| Crystal | Space group | Case | Method | Result |
|---|---|---|---|---|
| Pb4S2Se3Sn | R3m | chlorine replacing selenium (site 3 of 3), on 1 of 12 sublattice sites | GGA-PBEsol | substitution energy E_sub -0.30 eV |
| Cu2NiRh | C2/m | (0 1 0) surface plane, thickness t = 3.8 Å | HSE | theoretical electronic band gap 0.00 eV |